ordered Mg0.5Hg0.5S (No. 156)
functional: PBEsol
ΔHf: -0.79 eV per atom

Ge2Si5C (No. 38)
functional: LDA
ΔHf: 0.29 eV per atom

fluorite-type BaBr2 (Fm-3m)
functional: RPA@r²SCAN
ΔHf: -2.66 eV per atom
measured: BaBr2 (Pnma): formation enthalpy -172.1 kcal/mol

LiHfPtTl (No. 216)
functional: LAK
ΔHf: -0.44 eV per atom

Ag2Zn2In2TeSe5 (P1)
functional: PET-OMat-S (machine-learned potential)
ΔHf: -0.47 eV per atom

MgZr2Ge (P4/mmm)
functional: LDA
ΔHf: -0.36 eV per atom

KScIn2I5Cl (No. 1)
functional: PBEsol
ΔHf: -1.20 eV per atom

Zr3Nb2WN6 (No. 156)
functional: HSE06
ΔHf: -1.25 eV per atom

defect chalcopyrite cobalt thiogallate
functional: MACE-MPA-0 (machine-learned potential)
ΔHf: -0.53 eV per atom

ordered YHf0.5Zr0.5NO2 (No. 5)
functional: PBEsol
ΔHf: -2.85 eV per atom

TiIrZnCu (No. 216)
functional: rMS-RPBEl
ΔHf: -0.28 eV per atom

Ti8Mo2NiPt (No. 139)
functional: r²SCAN+rVV10
ΔHf: -0.27 eV per atom

InAsO4 (I-4)
functional: r2SCAN
ΔHf: -1.48 eV per atom
measured: InAsO4 (phase not stated): formation enthalpy -233.8 kcal/mol (298 K)

ordered Mg0.8Hg0.2Se0.2Te0.8 (No. 44)
functional: r2SCAN
ΔHf: -0.92 eV per atom

TlBr2I (No. 12)
functional: RPA@r²SCAN
ΔHf: -0.67 eV per atom

ordered SrPdAuSi0.5Ge1.5 (No. 5)
functional: vdW-DF
remark: doubtful: it includes the strain energy of another functional's geometry
ΔHf: -0.54 eV per atom

ordered AlAs0.75Sb0.25 (No. 160)
functional: MACE-MPA-0 (machine-learned potential)
ΔHf: -0.38 eV per atom

grumiplucite (HgBi2S4) (No. 12)
functional: r2SCAN
ΔHf: -0.41 eV per atom

KNaIn2Br4 (P2/m)
functional: PET-OMAD-S (machine-learned potential)
ΔHf: -1.19 eV per atom

W5NbAl2 (No. 115)
functional: r²SCAN+SOC
ΔHf: -0.12 eV per atom

SiC3O8 (No. 5)
functional: r2SCAN
ΔHf: -1.41 eV per atom

ordered Rb0.5K0.5HCl2 (No. 97)
functional: PBEsol
ΔHf: -1.34 eV per atom

PbCdSnSe3 (No. 156)
functional: WC
remark: doubtful: it includes the strain energy of another functional's geometry
ΔHf: -0.48 eV per atom

Ni2CuMg3 (No. 164)
functional: RPA@r²SCAN
ΔHf: -0.11 eV per atom